DFT results

According to r2SCAN+rVV10, monoclinic actinium bismuth scandium sulfide Ac2BiScS6 (P21/c) has a shortest Sc–S distance of 2.54 Å, a shortest Bi–S distance of 2.74 Å and a shortest Ac–S distance of 2.96 Å.
At the DFT (r2SCAN) level, Am4Pd3Au (Pmm2) shows a net magnetization of 3.52 μB/atom.
According to r2SCAN+U+rVV10, cubic Na4FeI6F (F-43m) has a maximum local spin magnetic moment μ_spin within a sphere of 3.94 Bohr magnetons.
At the r2SCAN shifted to the HSE06 gap level, GdAgP4O12 (P21/c) shows a direct absorption onset at α = 1 μm⁻¹ of 6.52 eV, a theoretical offset of the absorption onset above the band gap of 0.84 eV, a direct absorption onset at α = 10 μm⁻¹ of 8.39 eV, a direct absorption coefficient at 589 nm of 0.00 per μm and a limiting efficiency of a 0.5-micrometre-thick solar cell based on the direct absorption spectrum of 0.0 %.
According to DFT (r2SCAN), Ca2YScSe4 (P2/m) has a width of the hyperbolic region of 0.10 eV and an interband ε_2 averaged over 800–2500 nm of 3.3.
According to DFT (r2SCAN), tetragonal Sr-Rh-Pd-Sn compound SrRhPdSn2 (I-4m2) has an unscreened plasma frequency of 4.70 eV, a Fermi-surface rms average of v_F of 5.77 ×10⁵ m/s, a resistivity–mean free path product (ρλ) of 13.5 ×10⁻¹⁶ Ω m², a minimum plasma energy ħω_p of 4.20 eV, an ω_p,max of 4.93 eV and a ρλ along the most favorable axis of 11.6 ×10⁻¹⁶ Ω m².
According to r2SCAN+U, triclinic zinc vanadium oxide ZnVO3 (P-1) has a m_h* (16° from a) of 3.0 m₀ and a hole mass along an axis tilted 17° from [1−10] of 9.8 m₀.
According to DFT (r2SCAN), orthorhombic CsRbSbF5 (Cmcm) has a shortest Sb–F distance of 1.96 Å, a shortest Cs–F distance of 2.92 Å and a shortest Rb–F distance of 2.98 Å.